Within r2SCAN, MgCdScN in P2/m, No. 10 ((3+3) SL) is found to have a mean nearest-neighbour (NN) distance of magnesium for a coordination number of 3 of 2.115 angstrom and a mean nearest-neighbour (NN) distance of cadmium for a coordination number of 3 of 2.361 angstrom.